When Al2InSe2S2 in Cm is calculated with PBEsol (remark: doubtful: the cell and its end members may not have kept one structure), the alloy formation enthalpy from the C2/m parent compounds In3Se2S2 and Al3Se2S2 is 33.03 meV/atom.

We ran LDA on AlIn2S2Se2 in C2/m, #12 (remark: doubtful: it includes the strain energy of another functional's geometry) and found that its alloy formation enthalpy from the C2/m parent compounds In3Se2S2 and Al3Se2S2 is 30.25 meV/atom.